Simulation summary

Task: estimate the DFT-r2SCAN result for Ti$_{2}$FeSi$_{2}$ (space group C2/m, No. 12).
Answer: bulk modulus 149 GPa

Q: What does Meep, on r²SCAN give for Mn$_{2}$Al (space group I4/mmm, No. 139)?
A: The extinction ratio of the wire grid at 248 nm is 25.1 dB and the wire-grid polarizer transmittance at 248 nm is 46 %.